Simulation summary

compound	symmetry	functional	result
Hf2 O6 Sn1	I4/mmm	DFT (PBEsol)	volume per atom 10.7 Å^3/atom
B1 Fe1 O4 V1	Pnma	PBE+U	net magnetization 0.29 Bohr magnetons per atom